First-principles data

YTl6H in P4/nmm was studied in r2SCAN+rVV10, where its E_form equals -0.2 eV atom⁻¹.